Ba3Ir4Ge16 (Fmmm), neutral Ge vacancy (site 4 of 4), 46-atom cell, from the pure elements | GGA-PBEsol | defect formation energy: 1.67 eV
ordered InAs0.5Sb0.5 (Pmc21) | PET-OMat-S (machine-learned potential) | average volume per atom: 33.0 Å³/atom
O5 Sc2 Sr2(010) (C2/m), 8.2 Å thick film | GGA-PBEsol | IP: 4.28 eV
Ag1 Cu4 Ga2 Li1 S8 (Amm2) | r²SCAN | calculated VBM–CBM gap: 0.00 eV
Ga2Te5 (I4/m), S substituting for Ga, 1 in 8 | SevenNet-0+D3(BJ) (machine-learned potential) | ΔE_sub: 1.17 eV
LuVO3 perovskite(100), 5.5 Å thick film | HSE | E_surf: 1.48 J/m^2
Co5NiS8 (I-4m2), neutral Co vacancy (6-fold site), 28-atom cell, from the pure elements | LDA (remark: doubtful: it includes the strain energy of another functional's geometry) | defect formation energy: 2.69 eV
Pt5 Pu1 (F-43m) | r²SCAN (remark: not the ground state) | density of states within about 0.4 eV of the Fermi energy: 1.226 states/eV per atom | spin polarisation in the vicinity of the Fermi level: 44.63 % | highest spin magnetic moment among all atomic sites: 4.570 μ_B
Sn1 Zr2(101) (I4/mcm), 4.4 Å thick film | HISS | density of states within about 0.2 eV of the Fermi energy: 0.606 states/eV per atom
Cd1 Pb4 Te5, (100)-cut slab, thickness ≈ 8 Å, indexed as {322} in the underlying cubic cell, Se substituted for the outermost Te | PBEsol+D3(BJ) | IP: 4.61 eV
Cd4 Hg1 S6 Zn1 (P3m1), neutral cadmium-site vacancy (site 4 of 4), 36-atom supercell | PBEsol+D3 (remark: doubtful: the moment doesn't fit the electron count, so bands are partly filled on this k-mesh) | net μ_spin per cell: 0.721 μ_B | highest spin magnetic moment among all atomic sites: 0.126 μ_B
MgRh4Zn3 (R-3m), neutral Rh-on-Mg antisite, 32-atom cell | r²SCAN | maximum host-atom displacement: 0.042 Å
Co2 Ni3 Pt2 (R3m), silver atom occupying a nickel lattice site (site 2 of 3), 16.7% Ag substitution | TM | density of states within about 0.4 eV of the Fermi energy: 1.093 states/eV per atom | spin polarisation in the vicinity of the Fermi level: -65.60 % | net μ_spin per cell: 11.94 μ_B | highest spin magnetic moment among all atomic sites: 1.910 μ_B
Fe3 Pd1 Ti4 (P4/mmm) | OFR2 | density of states within about 0.4 eV of the Fermi energy: 0.773 states/eV per atom | spin polarisation in the vicinity of the Fermi level: 17.94 % | highest spin magnetic moment among all atomic sites: 1.351 μ_B
Ni2 Sr1 Zn3 (P6/mmm) | PBEsol+DMFT | largest screened d-shell local moment in the paramagnetic phase: 0.045 μ_B | largest unscreened (instantaneous) d-shell local moment: 0.881 μ_B
Al1 As3 Ga1 In1(11-20) (P3m1), 10.3 Å thick film | LDA | calculated VBM–CBM gap: 0.82 eV
Ba2 P1 (Cmce), sulfur atom occupying a phosphorus lattice site, 1-in-8 replacement | SCAN+rVV10 | density of states within about 0.4 eV of the Fermi energy: 0.598 states/eV per atom
ordered W0.875Mo0.125 (R-3m), tantalum atom occupying a molybdenum lattice site, 1-in-4 replacement | GGA-PBEsol | density of states within about 0.4 eV of the Fermi energy: 0.521 states/eV per atom
L12 FePd3 (Pm-3m), platinum atom occupying an iron lattice site, 1-in-8 replacement | r²SCAN | density of states within about 0.4 eV of the Fermi energy: 0.750 states/eV per atom | spin polarisation in the vicinity of the Fermi level: -43.82 % | net μ_spin per cell: 31.43 μ_B | highest spin magnetic moment among all atomic sites: 3.586 μ_B
Ge2 La3 Ni2 (Immm) | BEEF-vdW | calculated VBM–CBM gap: 0.00 eV
InGaAl2P4 (I-4), neutral P vacancy, 32-atom cell | HSE | calculated energy gap between occupied and unoccupied states: 0.000 eV
Ag3 Au3 Ga2 In1 Y3 (Imm2) | SevenNet-l3i5 (machine-learned potential) | maximum zone-centre phonon frequency ω_max of the modelled cell: 167.2 cm-1
Ag2 Bi1 O2 S2 Sb1 (Imma) | SevenNet-l3i5+D3(BJ) (machine-learned potential) | maximum zone-centre phonon frequency ω_max of the modelled cell: 485.6 cm-1
Fe1 Mn1 Ni4 Pd2 (P4/mmm), copper atom occupying a palladium lattice site (next to 4 Fe and 8 Ni), +0.5% equibiaxial strain parallel to (001), Cu doping level 12.5% | GGA-PBEsol (remark: doubtful: the average over energy may be far from the value at the Fermi level itself, and can even change the other way) | spin polarisation in the vicinity of the Fermi level: -25.84 %